Computed values

* gas-phase reaction Ti(vinyl)4 → Ti(vinyl)3 + vinyl: PBE0-D3(BJ) Ti-L bond length in the reactant (L = leaving ligand, bound through C) 2.070 Å, total WMBO to the leaving ligand 0.85, relaxed force constant of the bond that breaks 190 N/m, QTAIM charge of the leaving ligand in the reactant -0.51 e, electronic bond dissociation energy without fragment relaxation 313 kJ/mol
* amorphous SiO₂ surface bearing 4.1 OH groups per nm², reaction O-H* + Ru(tmm)(CO)3 → O-Ru(CO)3(tmm·H)* (Ru(tmm)(CO)3 = tricarbonyl(trimethylenemethane)ruthenium) at a full inhibitor layer of 1,2,4-triazole (bound by triazole + OH* → C2H2N3* + H2O; 3.4 per nm²), 1.45 nm² cell, gas at 10 Pa: transition-state theory on optB88-vdW//r²SCAN+rVV10 (remark: not checked against measurements; an unconfirmed saddle; one patch of a glass that a learned potential made; the product can fall back, so it assumes a further step that takes 1 s; the slab has a lower form; with estimated vibrations) log10 of the site-normalised net rate (s⁻¹) at 150 °C, parallel reactions not considered -32.2, log10 of the site-normalised net rate (s⁻¹) at 250 °C, parallel reactions not considered -28.8, log10 of the site-normalised net rate (s⁻¹) at 350 °C, parallel reactions not considered -26.5
* amorphous oxide with a metal composition of In:Ga:Zn = 1:1:2, Ga atom (bonded to 4 O; 3.65 Å from the defect) at interstitial H (charge +1; as a hydroxyl; nearest metals Zn at 2.5 Å, Zn at 2.6 Å, Zn at 2.6 Å, Zn at 2.9 Å and Zn at 3.0 Å): LAK on r²SCAN geometries (remark: such values missed their lab check; a learned potential made the glass; includes a lasting rearrangement of the glass; the sign means little, as η is near 1) ⁷¹Ga NMR quadrupolar coupling parameter C_Q -12.7 MHz
* SiH₃Cl adsorbed on the (010) surface of NiSi with mixed Ni/Si termination (lattice parameters b < a < c): r²SCAN+rVV10//rev-vdW-DF2 (remark: the same calculation in rev-vdW-DF2 missed its lab check; some starts fell apart, so it may be short-lived) E_ads (negative if bound) -1.14 eV, formation energy relative to SiH₄(g), HCl(g) and H₂(g) -1.93 eV
* the reaction SiCl2CH3* → CH3* + SiCl2* on Si-terminated NiSi2(111): rev-vdW-DF2 stretched C-Si bond length in the TS geometry (bond breaking) 2.20 Å, ν_imag of the transition state (magnitude, slab frozen) 300 cm-1, net charge on the adsorbate at the saddle point (Bader partitioning) -0.25 e, ZPE correction to the forward barrier -0.05 eV
* freestanding TiO₂ thin film with (110) surfaces and 4 cation layers derived from the orthorhombic α-PbO₂-type structure (Pbcn), indexed on a 4.5 × 5.5 × 4.9 Å cell, bare: one-shot HSE06 on r²SCAN+rVV10 orbitals and geometries (remark: not checked against measurements; one-shot gaps come out too wide in this compound; the k-mesh can miss a band edge) depth of the bulk conduction band minimum below the mean vacuum level of the two faces 3.57 eV
* tetragonal (P42/nmc) ZrO2 with Te on 3.12% of the cation sites, stress-free, one quasi-random Zr31TeO64 cell: r²SCAN+rVV10 ECN of Te 4.8, mean Te bond length 2.083 Å, ECN of Zr 6.6, mean Zr bond length 2.154 Å, ECN of O 3.3, mean O bond length 2.152 Å
* amorphous oxide with a metal composition of In:Ga:Zn = 1:4:1, 14 O atoms (those within 4 Å of the defect) at interstitial H (charge -1; as H on metal; nearest metals In at 1.9 Å, In at 2.0 Å, Zn at 2.8 Å, In at 2.9 Å and Ga at 3.2 Å): DFT (r2SCAN) (remark: not checked against measurements; a learned potential made the glass; usually not the lowest form at this charge; without the cell's charged background, about 0.2 eV higher per unit of positive charge) average defect-induced change in the initial-state O 1s binding energy of the same atoms -0.26 eV
* amorphous HfO2 with 6.7 OH per nm², S atom (bonded to H and C, and to Hf of the surface) of intact adsorbed PhSH, coverage 0.84 per nm²: HSE06 ΔSCF on r²SCAN+rVV10 geometries (remark: its lab check passed, but had no case like this; one small patch, and a learned potential made the glass) EB(S 2p3/2) (adsorbate-free surface E_vac = 0, calibrated to one experimental line) 168.80 eV
* bare copper(111), reaction Hf(NMe2)4 → C8H23HfN4* + H* (by C-H scission; Hf(NMe2)4 = tetrakis(dimethylamido)hafnium) at a full inhibitor layer of hexafluoroacetylacetone (enol) (bound by Hhfac → C5HO2F6* + ½ H2; 2.7 per nm²), 1.48 nm² cell, gas at 10 Pa: transition-state theory on rev-vdW-DF2//r²SCAN+rVV10 (remark: not checked against measurements; assumes that the H is carried off; the inhibitors move aside, over an unknown barrier; with estimated vibrations) log10 of the site-normalised net rate (s⁻¹) at 150 °C, parallel reactions not considered -13.3, log10 of the site-normalised net rate (s⁻¹) at 250 °C, parallel reactions not considered -11.8, log10 of the site-normalised net rate (s⁻¹) at 350 °C, parallel reactions not considered -10.7
* gaseous Mo(C2H4)(CO)2, name: dicarbonyl(ethylene)molybdenum: ωB97M-V//ωB97X-D3(BJ) energy change of the anion on relaxation from the neutral geometry -0.05 eV
* elementary step Ir(CH₂CHCH₂)₂* + * → Ir(CH₂CHCH₂)(CH₂CHCH)* + H* on Ir(211): rev-vdW-DF2 (remark: this method missed its lab check) intrinsic activation energy of the surface step, from the adsorbed reactant 0.41 eV
* bare cobalt(0001), reaction MoCp2H2 → C10H11Mo* + H* (by C-H scission; MoCp2H2 = bis(cyclopentadienyl)dihydridomolybdenum), 0.84 nm² cell: rev-vdW-DF2//r²SCAN+rVV10 (remark: r2SCAN+rVV10 missed its lab check on barriers; a higher saddle may lie on the way; crowded by its periodic images; the adsorbed molecule has a nearly broken bond) Ea from the adsorbed state 0.43 eV
* N on O's site in amorphous Ga-Zn oxide (Ga:Zn = 1:1), at an O site originally bonded to Ga at 1.83 Å, Ga at 1.88 Å, Zn at 1.99 Å: hybrid DFT (HSE06) (remark: a learned potential made the glass; not checked against measurements, and a related check on crystals missed; a single hole may be bound too weakly; one site in one model) Ec − ε(0/+) 1.40 eV, Ec − ε(−/0) 1.17 eV, ε(0/+) − Ev 1.56 eV, ε(−/0) − Ev 1.79 eV
* AlMe3 adsorbed on hydroxylated wurtzite ZnO(0001), with 5.6 bridging OH per nm², coverage 0.92 per nm², reacted: split into AlC2H6 (on O) and CH3 (on Zn), 1 Al-C bond opened: r²SCAN+rVV10 (remark: not checked against measurements; the slab has an unscreened polarization field; counts from the monomer, though the vapour can be largely dimers; other products may be lower) reaction energy for chemisorption from the gas, with reaction at the surface (negative = exothermic) -3.37 eV
* an extra Co atom in organosilicate glass (SiCOH) with two methyl groups to three Si, charge +1, mean over cells: DD-PBE0 on r²SCAN geometries (remark: not checked against measurements; the glass is a bond-switching model) activation barrier for moving 10 Å from the ground-state site 0.80 eV
* aq. H₂O₂ oxidation of In(OH)₂(H₂O)-PH₂ (In-P bond, InP cluster model), 3 further explicit waters, etchant at 1 mol/L, multistep oxidation: r²SCAN-D4/SMD//B3LYP-D4 (remark: this method missed its lab check; includes the metal's uptake of water; the metal may hold too few waters) free energy ΔG at 25 °C of transition state 4 (formation of the In-O bond) relative to the free reactants -319.1 kJ/mol, Gibbs energy of the fourth intermediate relative to the separated reactants (with the bond whole and a new group other than water on the metal after the oxidant has split, 25 °C) -341.9 kJ/mol, relative Gibbs free energy of TS5 (2 H transfers, 25 °C, separated reactants = 0) -312.7 kJ/mol, Gibbs energy of the fifth intermediate relative to the separated reactants (with the bond whole and a new group other than water on the metal after the oxidant has split, 25 °C) -312.1 kJ/mol, ΔG(TS6, In–P cleavage) vs. separated reactants at 25 °C -277.4 kJ/mol, G(product complex) − G(separated reactants) at 25 °C -353.1 kJ/mol
* elementary step MoI₃* + * → MoI₂* + I* on Mo(111): rev-vdW-DF2 (remark: this method missed its lab check) intrinsic activation energy of the surface step, from the adsorbed reactant 0.34 eV
* otherwise adsorbate-free AlN(101̄0) surface, reaction H* + H* → H2(g) (recombinative desorption) at two bonded surface atoms (Al-H and N-H), 1.23 nm² cell: transition-state theory on ωB97M-V//r²SCAN+rVV10 (remark: r2SCAN+rVV10 missed its lab check on barriers) log10 of the rate coefficient for crossing the barrier, in s⁻¹, at 1100 °C 6.0, log10 of the rate coefficient for crossing the barrier, in s⁻¹, at 1350 °C 7.1, log10 of the rate coefficient for crossing the barrier, in s⁻¹, at 1600 °C 8.0
* gaseous OsO2F, name: fluorodioxoosmium: ωB97M-V//ωB97X-D3(BJ) spin multiplicity of the ground state 2
* germanium, (V_Ge–V_Ge) defect complex, at the measured lattice, charge -1, spin 1/2, about Cs symmetry, nucleus: Ge with 3 Ge at 2.47 to 2.54 Å, 4.49 Å from the atom with the most spin, mean of 2 alike: hybrid DFT (HSE06) (remark: this charge is never the stable one; may be spin-contaminated; the isotropic part lacks core polarization) ⁷³Ge Fermi contact hyperfine interaction -23.2 MHz, b(⁷³Ge) (hyperfine tensor with A∥ = a + 2b) -1.00 MHz
* W (Im-3m), W vacancy: RPBE (remark: the same calculation in r2SCAN missed its lab check on diffusion in compounds, but not in pure metals) migration barrier Em 1.66 eV, E_f + Em 4.87 eV
* gaseous In(EtCp)Me2, name: (ethylcyclopentadienyl)dimethylindium: ωB97M-V//ωB97X-D3(BJ) ΔE for cation relaxation from the neutral equilibrium structure to a rearranged structure -0.59 eV
* thermal-mode ALD of Mo₃Si, step 1 MoI₄, step 2 SiCl₄, step 3 H₂, on the Si-terminated Mo₃Si(110) growth surface, doses: 10 Pa for 2 s then 100 Pa for 10 s then 100 Pa for 10 s, with 5 s purges: a mean-field microkinetic model on optB88-vdW//rev-vdW-DF2 (worse than guessing on published processes) (remark: this model missed its lab check; growth from the precursor alone may be false; no growth of Mo3Si, with solid MoI2 favoured; that may be false, as this functional puts deposition too far uphill; not yet steady) net growth per cycle (GPC) of Mo at 100 °C 0.00 atoms/nm², net growth per cycle (GPC) of Si at 100 °C 0.00 atoms/nm²